| Crystal | Space group | Functional | DMFT magnetic-ion character of the band-edge states (lesser of the two edge values, 0 if there is no gap or a broad band defines it) [%] |
|---|---|---|---|
| TiAl2 | I41/amd | PBEsol+DMFT at 600 K with a fixed double counting | 0.00 |